Computed values

| Compound | System | Theory | Clamped-ion piezoelectric constant e33 [C/m²] | Internal-strain part of the piezoelectric constant e33 [C/m²] | Clamped-ion elastic constant C33 [GPa] |
|---|---|---|---|---|---|
| w-GaN with 12.5% Zr and 4.17% compensating vacancies on the cation sublattice | stress-free, one quasi-random Ga40Zr6N48 cell, single domain | r²SCAN+rVV10 | -0.82 | 2.38 | 414 |
| wurtzite Al0.75Sc0.25N with La on 8.33% of the cation sites | (0001) film at +1% biaxial strain, one quasi-random Al32Sc12La4N48 cell, single domain | r²SCAN+rVV10 | -0.50 | 2.98 | 351 |
| wurtzite AlN alloyed with Sc at 27.1% of the cation sites | stress-free, one quasi-random Al35Sc13N48 cell, single domain | r²SCAN+rVV10 | -0.51 | 2.75 | 382 |
| Be-Ge co-doped wurtzite AlN with 8.33% Be and 8.33% Ge on the cation sites | stress-free, one quasi-random Al40Be4Ge4N48 cell, single domain | r²SCAN+rVV10 | -0.45 | 1.85 | 480 |